Simulation summary

crystal & system & functional & remark & initial-state O 1s core-level shift (CLS) from the mean O binding energy in the defect-free film [eV] & O 1s BE shift (initial state only, same atom, defective minus pristine) [eV] \\
\hline
low-density amorphous structure of InGaZnO$_{4}$ at 4.75 grams per cubic centimetre & O atom (bonded to 2 Ga and 1 Zn; 3.44 Å from the defect) at interstitial H (charge -1; as H on metal; nearest metals In at 1.7 Å, Zn at 3.2 Å, Ga at 3.4 Å, Ga at 3.7 Å and Zn at 3.8 Å) & r2SCAN & not checked against measurements; a learned potential made the glass; usually not the lowest form at this charge; without the cell's charged background, about 0.2 eV higher per unit of positive charge; with the core hole its sign may differ & -0.03 & -0.21 \\